1. the gas-phase dissociation PhSH → Ph + SH, parent molecule: benzenethiol: r2SCAN-D4//ωB97X-D3(BJ) (remark: not checked against measurements) bond dissociation energy (BDE) at 0 K 3.53 eV